Calculated properties

We ran HSE06 on a silicon antisite on the carbon site adjacent to a carbon antisite on the silicon site in 4H-SiC and found that its pair binding energy (positive means attraction) for Fermi energy at the valence band edge is 2.37 eV, its pair binding energy (positive means attraction) for Fermi energy at mid-gap is 2.30 eV, its pair binding energy (positive means attraction) for Fermi energy at the conduction band edge is 2.30 eV and its pair binding energy (positive means attraction) for neutral pair from neutral constituents is 2.30 eV.
When N on O's site next to Nb on Hf's site in monoclinic HfO2 (P21/c) is calculated with r2SCAN (remark: the host may rearrange around N_O–Nb_Hf(+4); the host may rearrange around N_O(+3)), the pair binding energy (positive means attraction) for (N_O–Nb_Hf)^4+ from N_O^3+ + Nb_Hf^+ is -0.39 eV.
We ran r2SCAN on an interstitial copper atom adjacent to a nitrogen-on-oxygen substitution in sapphire (Al2O3) and found that its pair binding energy (positive means attraction) for (N_O–Cu_i)^3+ from N_O^+ + Cu_i^2+ is 0.68 eV, its pair binding energy (positive means attraction) for (N_O–Cu_i)^2+ from N_O^0 + Cu_i^2+ is 1.11 eV, its pair binding energy (positive means attraction) for (N_O–Cu_i)^+ from N_O^0 + Cu_i^+ is 2.01 eV and its pair binding energy (positive means attraction) for (N_O–Cu_i)^0 from N_O^- + Cu_i^+ is 1.10 eV.
When a scandium-on-zirconium substitution adjacent to a nitrogen-on-oxygen substitution in monoclinic ZrO2 (P21/c, #14) is calculated with PBE0, the pair binding energy (positive means attraction) for (N_O–Sc_Zr)^+ from N_O^2+ + Sc_Zr^- is 0.70 eV and the pair binding energy (positive means attraction) for (N_O–Sc_Zr)^2- from N_O^- + Sc_Zr^- is -0.31 eV.
We ran HSE06 on a nitrogen-on-oxygen substitution adjacent to a magnesium-on-silicon substitution in low quartz (SiO2) (remark: Mg_Si–N_O(-3) may not be converged; Mg_Si–N_O can rearrange into a lower defect) and found that its pair binding energy (positive means attraction) for Fermi energy at the conduction band edge is -2.06 eV.
When an yttrium-on-hafnium substitution adjacent to a magnesium-on-hafnium substitution in monoclinic ordered Hf0.5Zr0.5O2 (Pc, #7) (ordered alloy structure) is calculated with HSE06 (remark: the host may rearrange around Mg_Hf–Y_Hf(+1); Mg_Hf–Y_Hf can rearrange into a lower defect; the host may rearrange around Mg_Hf(+1); a lower state of Mg_Hf(+1) may be missing), the pair binding energy (positive means attraction) for (Mg_Hf–Y_Hf)^+ from Mg_Hf^+ + Y_Hf^0 is 1.08 eV.
We ran HSE06 on Ge on Ga's site next to Mg on Ga's site in beta-Ga2O3 (C2/m) and found that its pair binding energy (positive means attraction) for (Ge_Ga–Mg_Ga)^+ from Ge_Ga^+ + Mg_Ga^0 is 0.17 eV and its pair binding energy (positive means attraction) for (Ge_Ga–Mg_Ga)^0 from Ge_Ga^+ + Mg_Ga^- is 0.48 eV.
When P on Si's site next to a vacancy of Hf in HfSiO4 (I41/amd) is calculated with HSE06 (remark: the host may rearrange around P_Si–v_Hf(+2); P_Si–v_Hf can rearrange into a lower defect; the host may rearrange around v_Hf(+2)), the pair binding energy (positive means attraction) for Fermi energy at the valence band edge is -0.36 eV.
We ran HSE06 on an indium-on-gallium substitution adjacent to an aluminum-on-gallium substitution in GaN and found that its pair binding energy (positive means attraction) for Fermi energy at the valence band edge is 0.03 eV, its pair binding energy (positive means attraction) for Fermi energy at mid-gap is 0.03 eV, its pair binding energy (positive means attraction) for Fermi energy at the conduction band edge is 0.03 eV and its pair binding energy (positive means attraction) for neutral pair from neutral constituents is 0.03 eV.
We ran PBE0 on a silicon-on-aluminum substitution adjacent to a carbon-on-nitrogen substitution in AlN and found that its pair binding energy (positive means attraction) for (C_N–Si_Al)^2+ from C_N^+ + Si_Al^+ is -0.16 eV, its pair binding energy (positive means attraction) for (C_N–Si_Al)^+ from C_N^0 + Si_Al^+ is 0.49 eV and its pair binding energy (positive means attraction) for (C_N–Si_Al)^0 from C_N^- + Si_Al^+ is 1.24 eV.